Computed values

Li3CeNp2S6 [C2/m] by HSE06 hybrid DFT → calculated least direct gap 1.64 eV
AgVI3 [R-3] by HSE06 hybrid DFT → calculated least direct gap 3.54 eV, calculated band gap with spin-orbit coupling 3.31 eV
Ca2PbFeCl8 [P2/m] by HSE06 hybrid DFT → calculated least direct gap 3.90 eV, calculated band gap with spin-orbit coupling 3.87 eV
C6H8Cl2N2Pt [P2/c] by HSE06 hybrid DFT → calculated least direct gap 2.98 eV, calculated band gap with spin-orbit coupling 2.87 eV, calculated least direct gap with spin-orbit coupling 2.92 eV